Calculations on antiperovskite Sc3PbB with r2SCAN yield a compression modulus of 84 GPa.